When a Ge substitutional on As (site 3 of 3) in trigonal In₈P₄As₃Sb (space group P3m1, no. 156) (site fraction 1/9) is calculated with r²SCAN, the calculated gap between the highest occupied and lowest unoccupied levels is 0.000 eV.

When a monoclinic Al₂PdPt₈(100) slab (space group C2/m, no. 12) (13.3 Å thin film) is calculated with TM, the work function is 4.91 eV.

When fluorite-type PtSn2 (space group Fm-3m) is calculated with r²SCAN, the ΔH_f is -0.44 eV atom⁻¹.

When a (110)-oriented film of HgCa (about 10 Å thick, with magnesium in place of the outermost mercury) is calculated with DFT-LDA, the electronic DOS in a window of about ±0.2 eV centered on the Fermi energy is 0.812 states/eV per atom.

We ran DFT-LDA on the (10-10) surface of Ta2Ni3Al (space group P63/mmc) (8.4 Å film) (remark: doubtful: it includes the strain energy of another functional's geometry) and found that its surface formation energy is 3.30 J/m^2.

When a tetragonal Pb₂Lu(101) slab (space group I4/mmm, no. 139) (7.3 Å thin film) is calculated with GGA-PBEsol, the surface formation energy is 0.76 J/m^2.

We ran HLE16 on the (110) surface of Ga2SnTe (space group I-42d) (13.1 Å film) and found that its calculated VBM–CBM gap is 0.79 eV.

When a tetragonal TiTe₄(110) slab (space group P4/mcc, no. 124) (18.2 Å thin film) is calculated with WC, the electronic DOS in a window of about ±0.2 eV centered on the Fermi energy is 0.349 states/eV per atom.

We ran GGA-PBEsol on hexagonal AlZr₆As₂ (space group P6̄2m, no. 189) and found that its lowest zone-center optical phonon frequency (negative if imaginary) is 102.2 cm^-1.

We ran r²SCAN on tetragonal Pd₁₅CaTa₁₆ (space group I4mm, no. 107) and found that its electronic DOS in a window of about ±0.4 eV centered on the Fermi energy is 0.691 states/eV per atom.

We ran r²SCAN on monoclinic Sc₆SeS₅ (space group C2/m, no. 12) and found that its electronic DOS in a window of about ±0.4 eV centered on the Fermi energy is 0.506 states/eV per atom.

We ran r²SCAN on a neutral vacant S site in a sheet of Hf₃S₃Se₂Te (36-atom simulation cell) (remark: doubtful: the moment doesn't fit the electron count, so bands are partly filled on this k-mesh) and found that its net spin magnetic moment per cell is 0.506 μ_B and its largest local spin magnetic moment μ_spin is 0.038 μ_B.

We ran GGA-PBEsol on a rhombohedral CuSr₂Ba(112̄0) slab (space group R3̄m, no. 166) (8.7 Å thin film) and found that its work function is 2.56 eV.

We ran r²SCAN on a tetragonal Pt₂YCa(110) slab (space group P4/mmm, no. 123) (12.2 Å thin film) and found that its surface formation energy is 1.05 J/m^2.

When a Mn substitutional on Mo (site 2 of 2) in rhombohedral AlMo₂C (space group R3m, no. 160) (site fraction 1/14) is calculated with r²SCAN, the electronic DOS in a window of about ±0.4 eV centered on the Fermi energy is 0.526 states/eV per atom, the degree of spin polarisation around E_F is -1.51 %, the net spin magnetic moment per cell is 3.578 μ_B and the largest local spin magnetic moment μ_spin is 3.085 μ_B.

We ran r2SCAN+SOC on tetragonal Au₃PdLa₂Ge₄ (space group P4mm, no. 99) and found that its electronic DOS in a window of about ±0.4 eV centered on the Fermi energy is 0.366 states/eV per atom.